First-principles data

## Ag-Cu-Al compound Ag₃CuAl₃ (I4mm, tetragonal), (110) facet, 10.5 Å thick
r2SCAN meta-GGA results
remark: doubtful: the k-mesh, or the interpolation on it, may be too coarse
E_vac − E_F: 4.5 eV

## Au-Ag compound AuAg₈ (I4/mmm, tetragonal), (100) facet, 8.6 Å thick
vdW-DF results
E_vac − E_F: 4.0 eV

## Ca2Mg3Y (P4/mmm), (110) surface, 10.8 Å film
r2SCAN+D3(BJ) results
E_vac − E_F: 3.3 eV

## Sc-Au-In compound ScAuIn (P6₃/mmc, hexagonal), (10-10) facet, 16.5 Å thick
GGA-PBEsol results
E_vac − E_F: 3.2 eV

## Cr2B (Fddd), (010) surface, 7.3 Å film
r2SCAN+rVV10 results
E_vac − E_F: 4.1 eV
lab value: Cr2B (Fddd): work function = 2.46 eV (extrapolated to 0 K from linear high-temperature dependence)

## Mg6AuBi2 (P-62m), (10-10) surface, 13.2 Å film
r2SCAN meta-GGA results
remark: doubtful
E_vac − E_F: 3.7 eV

## Ti2AgAl3 (P3m1), (11-20) surface, 4.4 Å film
r2SCAN meta-GGA results
E_vac − E_F: 4.0 eV

## SrIrNiSb2, (100) film, about 11 Å thick (on the ordered crystal's own axes), with Co for the outermost Ir
GGA-PBEsol results
E_vac − E_F: 3.9 eV

## Al₂B₃As₃Sb₂(010) slab (Imm2, orthorhombic), 3.7 Å thick
rev-vdW-DF2 results
remark: doubtful: the cells may differ in a second way, such as a distortion that only some of them made, so their differences needn't come from the stated change
E_vac − E_F: 4.9 eV

## Ca-Ir-Zn compound CaIr₂Zn₄ (I4/mmm, tetragonal), (101) facet, 4.1 Å thick
r2SCAN+SOC results
E_vac − E_F: 4.6 eV

## Pd-Cu-Sn compound Pd₂Cu₂Sn (C2/m, monoclinic), (110) facet, 10.1 Å thick
r2SCAN+SOC results
E_vac − E_F: 4.4 eV

## gadolinium silicide GdSi (Pnma, orthorhombic), (010) facet, 5.8 Å thick
HSE06 hybrid DFT results
E_vac − E_F: 3.4 eV

## TaW2S4Se2, Sb substituting for Ta in a sheet, 1 in 5
optB86b-vdW results
remark: doubtful
E_vac − E_F: 5.3 eV

## scandium nickel aluminum silicide Sc₂NiAl₄Si₂, (001)-oriented film, ~9 Å thick, indexed on the ordered crystal's axes, outermost Sc replaced by Lu
optB88-vdW results
E_vac − E_F: 3.0 eV

## ordered Sn₀.₅Ge₁.₅C(11-20) slab (P3m1, trigonal), 7.2 Å thick
r2SCAN+D3(BJ)+SOC results
E_vac − E_F: 4.7 eV

## LaNi4Si2 (I4/mcm), (101) surface, 12.8 Å film
OFR2 results
E_vac − E_F: 3.5 eV